Calculated properties

With r2SCAN+rVV10, we obtain for triclinic CaMg<sub>5</sub>(CO<sub>3</sub>)(PO<sub>4</sub>)<sub>3</sub>(OH) in P-1, #2 a H 1s PDOS per atom integrated over occupied states of 0.3, a DOS-weighted average of E − E<sub>VBM</sub> over occupied H 1s states of -4.99 eV, a C 2p PDOS per atom integrated over occupied states of 1.4, a DOS-weighted average of E − E<sub>VBM</sub> over occupied C 2p states of -5.95 eV, a P 3p PDOS per atom integrated over occupied states of 1.0 and a DOS-weighted average of E − E<sub>VBM</sub> over occupied P 3p states of -5.13 eV. With r2SCAN meta-GGA, we obtain for orthorhombic RhPt<sub>3</sub>In in Cmcm, #63 an In 5p PDOS per atom integrated over occupied states of 2.1 and a barycentre of the filled part of the In 5p band referenced to the Fermi energy of -4.47 eV. Calculations on AgZnSb in C2/m with r2SCAN meta-GGA yield an Ag 4d PDOS per atom integrated over occupied states of 9.9, a barycentre of the filled part of the Ag 4d band referenced to the Fermi energy of -5.02 eV, a Zn 3d PDOS per atom integrated over occupied states of 10, a barycentre of the filled part of the Zn 3d band referenced to the Fermi energy of -7.81 eV, a Sb 5s PDOS per atom integrated over occupied states of 1.8 and a barycentre of the filled part of the Sb 5s band referenced to the Fermi energy of -9.61 eV. Calculations on monoclinic CuGeTeO<sub>6</sub> in C2/c, #15 with r2SCAN+U yield a Cu 3d PDOS per atom integrated over occupied states of 9.1, a DOS-weighted average of E − E<sub>VBM</sub> over occupied Cu 3d states of -3.24 eV, a Ge 4s PDOS per atom integrated over occupied states of 0.6, a DOS-weighted average of E − E<sub>VBM</sub> over occupied Ge 4s states of -7.71 eV, a Ge 4p PDOS per atom integrated over occupied states of 0.9 and a DOS-weighted average of E − E<sub>VBM</sub> over occupied Ge 4p states of -4.65 eV. Calculations on MgNi5Ga4 in P4/mmm with r2SCAN meta-GGA yield a Ni 3d PDOS per atom integrated over occupied states of 9.0, a barycentre of the filled part of the Ni 3d band referenced to the Fermi energy of -2.09 eV, a Ga 4s PDOS per atom integrated over occupied states of 1.1, a barycentre of the filled part of the Ga 4s band referenced to the Fermi energy of -7.77 eV, a Ga 4p PDOS per atom integrated over occupied states of 2.5 and a barycentre of the filled part of the Ga 4p band referenced to the Fermi energy of -4.66 eV. With r2SCAN meta-GGA, we obtain for hexagonal Ni<sub>6</sub>Sn<sub>2</sub>P in P-62m, #189 a Ni 3d PDOS per atom integrated over occupied states of 8.9, a barycentre of the filled part of the Ni 3d band referenced to the Fermi energy of -2.37 eV, a Sn 5s PDOS per atom integrated over occupied states of 1.4, a barycentre of the filled part of the Sn 5s band referenced to the Fermi energy of -8.80 eV, a Sn 5p PDOS per atom integrated over occupied states of 3.1 and a barycentre of the filled part of the Sn 5p band referenced to the Fermi energy of -4.31 eV. Calculations on monoclinic Na<sub>2</sub>NiGaO<sub>4</sub> in P2/m, #10 with r2SCAN+U yield an O 2p PDOS per atom integrated over occupied states of 5.1 and a DOS-weighted average of E − E<sub>VBM</sub> over occupied O 2p states of -2.82 eV. With r2SCAN meta-GGA, we obtain for tetragonal MgPd<sub>9</sub>Te<sub>2</sub> in P4/mmm, #123 a Pd 4d PDOS per atom integrated over occupied states of 9.4, a barycentre of the filled part of the Pd 4d band referenced to the Fermi energy of -2.71 eV, a Te 5s PDOS per atom integrated over occupied states of 1.8, a barycentre of the filled part of the Te 5s band referenced to the Fermi energy of -12.41 eV, a Te 5p PDOS per atom integrated over occupied states of 3.8 and a barycentre of the filled part of the Te 5p band referenced to the Fermi energy of -5.47 eV. With r2SCAN meta-GGA, we obtain for orthorhombic TiNiRuRh in Pmmm, #47 a Rh 4d PDOS per atom integrated over occupied states of 8.3 and a barycentre of the filled part of the Rh 4d band referenced to the Fermi energy of -3.13 eV. With r2SCAN meta-GGA, we obtain for orthorhombic RbTlF<sub>2</sub> in Pmc2<sub>1</sub>, #26 a F 2p PDOS per atom integrated over occupied states of 5.7 and a DOS-weighted average of E − E<sub>VBM</sub> over occupied F 2p states of -2.61 eV. Calculations on rhombohedral LiSc<sub>2</sub>MgHg<sub>4</sub> in R-3m, #166 with r2SCAN meta-GGA yield a Sc 3d PDOS per atom integrated over occupied states of 2.3, a barycentre of the filled part of the Sc 3d band referenced to the Fermi energy of -1.68 eV, a Hg 5d PDOS per atom integrated over occupied states of 9.9 and a barycentre of the filled part of the Hg 5d band referenced to the Fermi energy of -7.83 eV. Calculations on hexagonal Hf<sub>2</sub>Ta<sub>2</sub>AlC<sub>3</sub> in P6<sub>3</sub>/mmc, #194 with r2SCAN meta-GGA yield a Hf 5d PDOS per atom integrated over occupied states of 2.8, a Ta 5d PDOS per atom integrated over occupied states of 3.9, a barycentre of the filled part of the Ta 5d band referenced to the Fermi energy of -3.16 eV, an Al 3p PDOS per atom integrated over occupied states of 2.2, a barycentre of the filled part of the Al 3p band referenced to the Fermi energy of -3.06 eV and a C 2p PDOS per atom integrated over occupied states of 3.3. Calculations on ZrSn in Pnma with r2SCAN meta-GGA yield a Zr 4d PDOS per atom integrated over occupied states of 3.2, a barycentre of the filled part of the Zr 4d band referenced to the Fermi energy of -2.04 eV, a Sn 5s PDOS per atom integrated over occupied states of 1.3, a barycentre of the filled part of the Sn 5s band referenced to the Fermi energy of -8.29 eV, a Sn 5p PDOS per atom integrated over occupied states of 2.9 and a barycentre of the filled part of the Sn 5p band referenced to the Fermi energy of -3.25 eV. Calculations on monoclinic Sc<sub>4</sub>Sb<sub>2</sub>TeSe in P2/m, #10 with r2SCAN meta-GGA yield a Sc 3d PDOS per atom integrated over occupied states of 1.9, a barycentre of the filled part of the Sc 3d band referenced to the Fermi energy of -2.87 eV, a Sb 5s PDOS per atom integrated over occupied states of 1.6, a barycentre of the filled part of the Sb 5s band referenced to the Fermi energy of -10.05 eV, a Sb 5p PDOS per atom integrated over occupied states of 4.0 and a barycentre of the filled part of the Sb 5p band referenced to the Fermi energy of -3.11 eV. With r2SCAN meta-GGA, we obtain for trigonal Ba<sub>3</sub>SrSb<sub>2</sub>O<sub>9</sub> in P-3m1, #164 a Ba 5p PDOS per atom integrated over occupied states of 5.9, a DOS-weighted average of E − E<sub>VBM</sub> over occupied Ba 5p states of -10.80 eV, a Sb 5s PDOS per atom integrated over occupied states of 0.7, a DOS-weighted average of E − E<sub>VBM</sub> over occupied Sb 5s states of -7.54 eV, a Sb 5p PDOS per atom integrated over occupied states of 1.1 and a DOS-weighted average of E − E<sub>VBM</sub> over occupied Sb 5p states of -4.09 eV. Calculations on tetragonal Sr<sub>2</sub>Pd<sub>3</sub>AgIn<sub>4</sub> in P-4m2, #115 with r2SCAN meta-GGA yield an In 5p PDOS per atom integrated over occupied states of 2.3 and a barycentre of the filled part of the In 5p band referenced to the Fermi energy of -2.37 eV.